## Sc10Ag8TlCd (I4/mmm)
PET-MAD-S 1.6 (machine-learned potential) results
G_Hill: 34.43 GPa
aggregate Young's modulus Y (VRH): 90.13 GPa
ω_max(Γ) of the simulation cell: 219.8 cm⁻¹
mixing energy relative to Sc5Ag4Cd and Sc5Ag4Tl in the P4/mmm structure: -2.338 meV/atom
Poisson's ratio from the Hill-averaged bulk and shear moduli: 0.309
polycrystalline longitudinal sound velocity: 4.342 km/s